Computed values

With r2SCAN ΔSCF on r2SCAN+rVV10 geometries, we obtain for a surface Si atom (bonded to 4 Ni and Si, and to Cl and W of the adsorbate; 0.1 Å above the adsorbate-free surface's top heavy atom) beside intact adsorbed WCl5 on bare NiSi (010) substrate (Pnma axes, b < a, c) (θ = 0.89 nm⁻²) (remark: its lab check passed, but had no case like this; the thin slab distorts; the surface is metastable, as it has a lower form; at best metastable, as a reacted form is lower) a core-level Si 2p3/2 binding energy (from the Fermi level, calibrated to one measured line) of 100.03 eV, a core-level Si 2p3/2 binding-energy shift (relative to the substrate's own line) of 0.46 eV, an initial-state part of the Si 2p3/2 shift (relative to the substrate's own line) of 0.36 eV and a final-state (screening) part of the Si 2p3/2 shift (relative to the substrate's own line) of 0.10 eV.
With PBEsol ΔSCF on r2SCAN+rVV10 geometries, we obtain for a Si atom (bonded to 3 Cl and Si, and to N of the surface) of intact adsorbed Si2Cl6 on bare GaN(10-10) (coverage 1.01 per nm²) (remark: its lab check passed, but had no case like this; partly dissociated, with a bond stretched by over 18%; at best metastable, as a reacted form is lower) a core-level Si 2p3/2 binding energy (from the vacuum level of the adsorbate-free surface, calibrated to one measured line) of 107.62 eV.
With r2SCAN ΔSCF on r2SCAN+rVV10 geometries, we obtain for a Si atom (bonded to 2 N and 2 C) of intact adsorbed SiMe2(NMe2)2 on bare Pt(111) surface (θ = 0.94 nm⁻²) (remark: its lab check passed, but had no case like this) a core-level Si 2p3/2 binding energy (from the Fermi level, calibrated to one measured line) of 101.60 eV.
With PBEsol ΔSCF on r2SCAN+rVV10 geometries, we obtain for a Si atom (in a molecule with no bond to the surface; bonded to 3 H and N) of intact adsorbed SiH3(NiPr2) on amorphous Al2O3 with 7.2 OH per nm² (coverage 0.90 per nm²) (remark: its lab check passed, but had no case like this; one small patch, and a learned potential made the glass; the surface is metastable, as it has a lower form) a core-level Si 2p3/2 binding energy (from the vacuum level of the adsorbate-free surface, calibrated to one measured line) of 106.07 eV.
Calculations on a Si atom (bonded to 3 H and N; Si-N 1.75 Å; one of 2 alike) of intact adsorbed trisilylamine on fluorinated m-HfO2(-111) slab with 18.3 F atoms per nm² of surface (θ = 0.76 nm⁻²) with PBEsol ΔSCF on r2SCAN+rVV10 geometries (remark: its lab check passed, but had no case like this; the surface is metastable, as it has a lower form; a bond of the surface opens) yield a core-level Si 2p3/2 binding energy (from the vacuum level of the adsorbate-free surface, calibrated to one measured line) of 106.66 eV.
With r2SCAN ΔSCF on r2SCAN+rVV10 geometries, we obtain for a Si atom (in Cl2Si; bonded to 2 Cl, and to C and Si of the surface) of reacted SiCl2 (turned into CH3Cl2Si (with CH3 from the slab, on Si)) on α-cristobalite SiO2(101) surface with 2.4 OSi(CH3)3 and 2.4 OH groups per nm² (θ = 0.61 nm⁻²) (remark: its lab check passed, but had no case like this; one of several forms of this termination; other products may be lower) a core-level Si 2p3/2 binding energy (from the vacuum level of the adsorbate-free surface, calibrated to one measured line) of 106.44 eV, a core-level Si 2p3/2 binding-energy shift (relative to the substrate's own line) of -1.40 eV, an initial-state part of the Si 2p3/2 shift (relative to the substrate's own line) of -0.60 eV and a final-state (screening) part of the Si 2p3/2 shift (relative to the substrate's own line) of -0.80 eV.
Calculations on a Si atom (bonded to 4 O) of intact adsorbed Si(OEt)4 on bare Al(111) surface (θ = 0.91 nm⁻²) with r2SCAN ΔSCF on r2SCAN+rVV10 geometries (remark: its lab check passed, but had no case like this; the hole is probably overscreened in this small cell) yield a core-level Si 2p3/2 binding energy (from the Fermi level, calibrated to one measured line) of 103.80 eV.
With r2SCAN ΔSCF on r2SCAN+rVV10 geometries, we obtain for a Si atom (in Cl3Si; bonded to 3 Cl, and to N of the surface) of the adsorbed product of the step Si2Cl6 → SiCl3* + SiCl3* (SiCl3 = trichlorosilyl) on bare, unpassivated (10-10) AlN (θ = 1.08 nm⁻²) (remark: its lab check passed, but had no case like this; the product may have lower forms) a core-level Si 2p3/2 binding energy (from the vacuum level of the adsorbate-free surface, calibrated to one measured line) of 108.35 eV.